## amorphous form of InGaZnO$_4$, Ga atom (bonded to 4 O at 1.81 to 1.88 Å), undefected host, quenched structure no. 7
LAK on r2SCAN geometries results
remark: such values missed their lab check; a learned potential made the glass
quadrupole coupling C_Q of ⁷¹Ga: 9.0 MHz